Simulation summary

At the r2SCAN+rVV10 level, a (101)-oriented Bi<sub>3</sub>V surface (space group Pnma) shows a work function of 4.42 eV.
According to r2SCAN, a (10-11)-oriented In<sub>2</sub>BaGe<sub>6</sub>As<sub>2</sub> surface (space group P-3m1) has a work function of 4.31 eV.
At the PBEsol level, a (10-10)-oriented FeMn<sub>3</sub>Sc<sub>2</sub> surface (space group P6<sub>3</sub>/mmc) shows a work function of 3.41 eV.
At the r2SCAN level, a (011)-oriented Ga<sub>6</sub>Co<sub>5</sub> surface (space group Immm) shows a work function of 4.15 eV.
At the PBEsol level, a (123)-oriented Sn<sub>5</sub>V<sub>10</sub>Nb<sub>8</sub>SbH<sub>2</sub> surface (space group Pmmm) shows a work function of 4.02 eV.
According to r2SCAN, the (110) surface of Mo2NiB2 (space group P4/mbm) (no spin) has a work function of 4.44 eV.
At the r2SCAN+rVV10 level, a (11-23)-oriented TiKTe<sub>2</sub> surface (space group R-3m) shows a work function of 3.32 eV.
At the r2SCAN level, a (114)-oriented Fe<sub>7</sub>Ge surface (space group I4/mmm) shows a work function of 4.74 eV.
At the PBEsol level, a (101)-oriented ordered FeAs<sub>0.5</sub>P<sub>0.5</sub> surface (space group P2<sub>1</sub>/m) shows a work function of 5.04 eV.
At the r2SCAN level, a (112)-oriented ZnPd<sub>2</sub>Ni surface (space group Fm-3m) shows a work function of 4.52 eV.
At the r2SCAN level, a (01-18)-oriented AlCo<sub>4</sub>Fe<sub>2</sub>Ge surface (space group R-3m) shows a work function of 4.71 eV.
At the r2SCAN level, the (211) surface of Nb6WBi (space group Pm-3) shows a work function of 3.86 eV.